DFT results

At the r2SCAN+U level, CrVO3 in #1 shows an energy above hull of 6 meV/atom and a density of 5.05 g/cm³.